{"formula": "SrCaAuP", "sg": "Cm", "xc": "PET-OMat-S (machine-learned potential)", "enthalpy of formation [eV per atom]": -0.89}
{"formula": "Sc6GeTe5", "sg": "C2/m", "case": "(100) surface, 10.0 Å film", "xc": "DFT (PBEsol)", "surface energy σ [J/m^2]": 1.00}
{"formula": "CuY₂Ca", "sg": "#123", "case": "neutral vacant Cu site (VCu), cell size N_atoms = 32", "xc": "HSE06 hybrid DFT", "DOS within ~0.4 eV of EF [states/eV per atom]": 0.807}
{"formula": "BaSiF6", "sg": "Fm-3m", "case": "(110) surface, 12.1 Å film", "xc": "HISS+SOC", "remark": "doubtful: it includes the strain energy of another functional's geometry", "surface energy σ [J/m^2]": 0.51}
{"formula": "SrH₂S₂", "sg": "#164", "case": "2D sheet, 4-layer slab", "xc": "DFT-LDA", "remark": "doubtful", "electron effective mass m* [m_e]": 0.34}
{"formula": "Cu₃K₂Ge₅O₁₄", "sg": "#2", "xc": "PBEsol+D3(BJ)", "remark": "doubtful: it includes the strain energy of another functional's geometry", "enthalpy of formation [eV per atom]": -1.46}
{"formula": "YGe2NbO6", "sg": "Amm2", "xc": "DFT (PBEsol)", "average volume per atom [Å³/atom]": 14.8}
{"formula": "OsTaSb", "sg": "#216", "xc": "r2SCAN meta-GGA", "a [Å]": 6.193, "crystal density [g/cm3]": 13.78, "average nearest-neighbor distance [Å]": 2.682, "shortest interatomic distance [Å]": 2.682}
{"formula": "magnesium aluminum oxide (MgAl₂O₄)", "sg": "#141", "case": "substitutional Au on the Al site (AuAl), 1 in every 8 substituted", "xc": "DFT (PBEsol)", "substitutional energy [eV]": 9.24}
{"formula": "BiMgRb", "sg": "#129", "xc": "r2SCAN meta-GGA", "a [Å]": 4.976, "unit cell dimension c [Å]": 8.721}
{"formula": "ZnAg₂Sr", "sg": "#160", "case": "(112̄0) face, slab thickness = 9.1 Å", "xc": "r2SCAN meta-GGA", "electron work function [eV]": 3.43}
{"formula": "In₃CuAu₂Y₂Ca", "sg": "#38", "case": "(110) face, slab thickness = 5.4 Å", "xc": "r²SCAN+SOC", "computed VBM–CBM gap [eV]": 0.00}